## adsorbed SiH2CH3 on CoSi(100) (mixed Co/Si termination, CO precoverage 3.4 nm⁻²), A = 1.17 nm²
RPBE//rev-vdW-DF2 results
remark: the same calculation in rev-vdW-DF2 missed its lab check on clean surfaces
formation energy (against CH4(g), SiH4(g) and H2(g)): -0.30 eV
change in adsorption energy from the clean surface (positive if weaker): -0.05 eV

## atomic H coadsorbed with 2.9 preadsorbed PF3 per nm² on Ir(111), A = 1.03 nm²
optB88-vdW//rev-vdW-DF2 results
remark: the same calculation in rev-vdW-DF2 missed its lab check on clean surfaces
formation energy (against H2(g)): -0.45 eV
change in adsorption energy from the clean surface (positive if weaker): 0.02 eV

## OH adsorbed on Al-terminated D023-ZrAl3(110)
RPBE//rev-vdW-DF2 results
remark: the same calculation in rev-vdW-DF2 missed its lab check
formation energy (against H2O(g) and H2(g)): -1.32 eV

## nitrogen on the oxygen site near the interface of a-Al2O3 on a-InGaZnO4, 2.6 Å into the amorphous Al2O3 from interface 2, at a site bonded to 2 Al, Fermi level at the VBM of amorphous InGaZnO4, against N2 molecules and O2 molecules
HISS results
remark: one site in one model; includes a wider rearrangement of the stack; not converged with the cell's size; an unsure charge correction; its depth differs with its charge; not checked against measurements
formation energy (charge +4): -3.33 eV

## C-on-Si substitution near the SiO2/4H-SiC interface in polar-face model 3, 4.7 Å into the amorphous SiO2 from interface 1, the Si face, (0001), of 4H-SiC against SiO2, at a site bonded to 4 O, Fermi level at the VBM of 4H-SiC, against graphite and Si
HISS results
remark: one site in one model; not checked against measurements
formation energy (charge 0): 8.16 eV

## cyclo[CH2CH2CHCHCH] adsorbed on Al/Cu-terminated η2-CuAl(001) (axes b < c < a)
rev-vdW-DF2 results
remark: this method missed its lab check
formation energy (against CH4(g) and H2(g)): 3.99 eV

## Rh(C2H4)2 adsorbed on (110)-oriented, Al/Rh-terminated RhAl after predeposition of 11.9 Al atoms per nm², A = 1.01 nm²
r2SCAN+rVV10//rev-vdW-DF2 results
remark: the same calculation in rev-vdW-DF2 missed its lab check on clean surfaces
formation energy (against Rh(s), CH4(g) and H2(g)): 2.66 eV
change in adsorption energy from the clean surface (positive if weaker): -0.78 eV

## SiH3SiH2 on NiSi(111) with mixed Ni/Si termination and a dmap precoverage of 1.9 per nm², 1.54 nm² cell, dmap: 1-dimethylamino-2-propoxide
rev-vdW-DF2 results
remark: this method missed its lab check on clean surfaces; the layer has a lower arrangement that the search missed
formation energy (against SiH4(g) and H2(g)): -0.79 eV

## atomic hydrogen on the aluminum/cobalt-terminated CoAl(110) surface precovered with oxygen at 4.4 atoms/nm², A = 0.91 nm²
optB88-vdW//rev-vdW-DF2 results
remark: the same calculation in rev-vdW-DF2 missed its lab check on clean surfaces; the layer rearranges into a lower form than its reference
formation energy (against H2(g)): -0.71 eV
change in adsorption energy from the clean surface (positive if weaker): -0.03 eV

## Ru(chd) adsorbed on Ru(10-15) precovered with 11.8 O per nm², 1.35 nm² cell, chd: 1,3-cyclohexadiene
optB88-vdW//rev-vdW-DF2 results
remark: the same calculation in rev-vdW-DF2 missed its lab check on clean surfaces; the layer rearranges into a higher form than its reference, and a lower one may exist; the search may have missed a lower arrangement of the layer
formation energy (against Ru(s), CH4(g) and H2(g)): 5.24 eV

## CH3CH(CH3)NCHCHNC(CH3)CH3 adsorbate on Ni(111)
optB88-vdW//rev-vdW-DF2 results
remark: the same calculation in rev-vdW-DF2 missed its lab check
formation energy (against CH4(g), NH3(g) and H2(g)): 5.89 eV

## fluorine substituting for oxygen in amorphous indium gallium zinc oxide (In:Ga:Zn = 1:1:4), O site with d(O–Ga) = 1.82 Å and d(O–Zn) = 1.90, 1.94 Å in the defect-free cell, ε_F at CBM, μ = ½E(F2) and ½E(O2)
HSE06 hybrid DFT results
remark: a learned potential made the glass; not checked against measurements; one site in one model
formation energy (charge +1): -0.58 eV

## acac adsorbed on Al/Ru-terminated RuAl(110), acac: acetylacetonate
rev-vdW-DF2 results
remark: this method missed its lab check
formation energy (against CH4(g), H2O(g) and H2(g)): 3.37 eV

## Hf(CH3NCH2)(N(CH3)2)2Cp adsorbed on Si-terminated HfSi(210) (axes b < c < a)
r2SCAN+rVV10//rev-vdW-DF2 results
remark: the same calculation in rev-vdW-DF2 missed its lab check
formation energy (against Hf(s), CH4(g), NH3(g) and H2(g)): 8.41 eV

## V_Al near the interfaces of SiO2 on polar-terminated Al0.25Ga0.75N, 3.9 Å into the Al0.25Ga0.75N from interface 2, the N face, (000-1), of Al0.25Ga0.75N against SiO2, at a site bonded to 4 N, Fermi level at the VBM of Al0.25Ga0.75N, against fcc Al
HISS results
remark: one site in one model; a hybrid's energy for a metal is a doubtful reference; not checked against measurements
formation energy (charge 0): 9.75 eV
formation energy (charge -1): 11.88 eV

## low-density amorphous InGaZnO4 (mass density 4.75 g/cm³) containing an Cl_i defect, at a site where it rests at charge -1 as a chloride ion, with Cl bonded to Zn at 2.25 Å, Fermi level at the conduction band minimum, against ½Cl2
HISS results
remark: a learned potential made the glass; not checked against measurements; one site in one model
formation energy (charge -1): -2.19 eV